Calculated properties

Crystal; Case; Theory; Remark; Energy change from the hydride to a hydroxyl with two neighboring trapped electrons at charge -1 [eV]
interstitial H in amorphous In-Zn-O with an In/Zn atomic ratio of 1/5; average over sites; DFT-r2SCAN; "a learned potential made the glass; not checked against measurements; some of its traps are shallow in r2SCAN, and may ionise in a larger cell"; -0.13